Simulation summary

According to r2SCAN meta-GGA, diffusion of interstitial H in Rh [Fm-3m, No. 225] (at the highest saddle for diffusion in three dimensions, H next to 3 Rh) has a shortest H-Rh distance of 1.68 Å, a distance of H from the nearest ideal Rh site of 1.55 Å and a length of H's hop of 1.65 Å.
At the r2SCAN meta-GGA level, H migration by the interstitial mechanism in RhAl [Pm-3m] (at the highest saddle for diffusion in three dimensions, H next to 3 Rh and 2 Al) shows a shortest H-Rh distance of 1.66 Å, a shortest H-Al distance of 1.76 Å, a distance of H from the nearest ideal Al site of 1.57 Å and a length of H's hop of 2.11 Å.